Calculated properties

Formula; Symmetry; System; Theory; Remark; Result
triclinic Ti₂Mo₈Ge₃Si₃; P1; neutral Ti vacancy, 32-atom cell; PBEsol; doubtful: it relaxed to a cell whose proportions differ from the given one's by over 8%; density of states within about 0.4 eV of the Fermi level 0.585 states/eV per atom
tetragonal Ca₄Sn₂N; I4₁/amd; -; PBEsol; -; density of states within about 0.4 eV of the Fermi level 0.472 states/eV per atom
CrFe3Sb4; P-3m1; -; r2SCAN; doubtful: the run may have ended in a false, metastable or unconverged electronic or spin state; "density of states within about 0.4 eV of the Fermi level 0.765 states/eV per atom; spin polarisation near the Fermi level -37.07 %; largest spin moment on one atom 3.488 μB"
ZrRh3Ge2; P63/mmc; Ga substituting for Ge, 1 in 12; HISS; -; density of states within about 0.4 eV of the Fermi level 0.226 states/eV per atom
hexagonal SrCaNi₄Sn₂; P6̄m2; neutral Ni vacancy (7-fold site), 32-atom cell; PBEsol; -; density of states within about 0.4 eV of the Fermi level 0.655 states/eV per atom
tetragonal MnFeIr₂Co₂Ga₂; P4̄m2; -; PBEsol; -; "density of states within about 0.4 eV of the Fermi level 0.486 states/eV per atom; spin polarisation near the Fermi level 28.05 %; largest spin moment on one atom 3.132 μB"
orthorhombic TiVCSi; Pmm2; -; LDA; -; density of states within about 0.4 eV of the Fermi level 0.669 states/eV per atom
tetragonal FePd₂Au; P4/mmm; -; AM05; -; "density of states within about 0.4 eV of the Fermi level 0.712 states/eV per atom; spin polarisation near the Fermi level -53.17 %; largest spin moment on one atom 3.014 μB"